3C-SiC in F$\bar{4}$3m, (110)-plane biaxial strain: +3% by PBEsol+D3(BJ) => strain energy E$_{s}$ 30.91 meV/atom, mean in-plane stress (negative in compression) 15.75 GPa
BaSnHf$_{2}$O$_{6}$ in Pmm2, (001)-plane biaxial strain: +1.6% by DFT-PBEsol => strain energy E$_{s}$ 6.252 meV/atom, mean in-plane stress (negative in compression) 4.648 GPa
Fe$_{3}$CoPt$_{4}$Ni$_{4}$ in Pmm2, +1% strain applied along the [100] axis by EAM (force field) => strain energy E$_{s}$ 0.316 meV/atom, stress along the uniaxial loading direction (positive for tension) 0.882 GPa
dreyerite (BiVO$_{4}$), +2.4% strain applied along the [110] axis by SevenNet-0 (machine-learned potential) => strain energy E$_{s}$ 1.027 meV/atom, stress along the uniaxial loading direction (positive for tension) 0.983 GPa
YPtSb in F-43m, +2% biaxial strain in the (001) plane, other dimensions held by DFT-PBE => strain energy E$_{s}$ 12.42 meV/atom, mean in-plane stress (negative in compression) 4.000 GPa
Sc$_{2}$TaNbO$_{8}$ in P2, -2.25% strain along the [001] axis, no transverse cell relaxation by DFT-r2SCAN (remark: doubtful) => strain energy E$_{s}$ 6.317 meV/atom
Ti$_{2}$SiGe$_{3}$ in C222, (001)-plane biaxial strain: -2% by MACE-MPA-0 (machine-learned potential) => strain energy E$_{s}$ 11.27 meV/atom, mean in-plane stress (negative in compression) -6.054 GPa
Mg$_{2}$SSe in P$\bar{4}$m2, +1% strain applied along the [110] axis by WC => strain energy E$_{s}$ 0.179 meV/atom, stress along the uniaxial loading direction (positive for tension) 0.267 GPa